Calculated properties

Formula; Symmetry; System; Functional; Result
PbSb2Te4; R-3m; P substituting for Te (3-fold site), 1 in 16; r²SCAN+rVV10; "lattice constant a 4.320 Å; c lattice constant 42.04 Å; average nearest-neighbor distance at the 3-coordinate dopant site 2.657 Å; atomic volume change ΔΩ/Ω0 -2.941 %"
InGaN2; P-4m2; point defect V_In^0, biaxially strained by -0.5% in the (001) plane (ordered-cell indices), supercell of 32 atoms; DFT (LDA); "cell spin magnetic moment 3 μ_B; largest single-site spin moment (m_max) 0.663 μ_B"